Computed values

V$_2$Ti$_5$C$_2$N$_5$ in R3m, -3% biaxial strain in the (0001) plane by DFT-PBE => D(E) averaged from about 0.4 eV below to about 0.4 eV above E$_F$ 0.432 states/eV per atom, strain energy E$_s$ 31.64 meV atom⁻¹, average of the two in-plane principal stresses (tension taken as positive) -18.49 GPa